Calculated properties

r2SCAN+rVV10 run on InTa₈ (space group I4/mmm) finished: computed bandgap energy = 0.0 eV